Computed values

ThCu4Al8 [No. 139] by r2SCAN => absolute value of the nuclear quadrupole coupling constant of copper 11.1 MHz, highest Cu NQR frequency 6.06 MHz
ScCoGa2 [No. 63] by r2SCAN => absolute value of the nuclear quadrupole coupling constant of cobalt 18.6 MHz, highest Co NQR frequency 3.64 MHz, principal component of the electric field gradient at the gallium site 6.44 ×10²¹ V/m², gallium electric field gradient (EFG) asymmetry parameter 0.01, absolute value of the nuclear quadrupole coupling constant of gallium 26.6 MHz, highest Ga NQR frequency 13.3 MHz
Ni2ZnIn2 [No. 71] by r2SCAN => absolute value of the nuclear quadrupole coupling constant of zinc 26.0 MHz, highest Zn NQR frequency 7.03 MHz, principal component of the electric field gradient at the indium site -6.76 ×10²¹ V/m², indium electric field gradient (EFG) asymmetry parameter 0.71, absolute value of the nuclear quadrupole coupling constant of indium 126 MHz, highest In NQR frequency 20.1 MHz
SrIn2CrF8 [No. 2] by r2SCAN+U => absolute value of the nuclear quadrupole coupling constant of indium 249 MHz, highest In NQR frequency 41.0 MHz, principal component of the electric field gradient at the chromium site -1.15 ×10²¹ V/m², chromium electric field gradient (EFG) asymmetry parameter 0.67, absolute value of the nuclear quadrupole coupling constant of chromium 4.18 MHz, highest Cr NQR frequency 2.24 MHz